Simulation summary

When Fe2TeSe [R-3m] is calculated with PET-OMat-S (machine-learned potential), the B_0 is 132 GPa.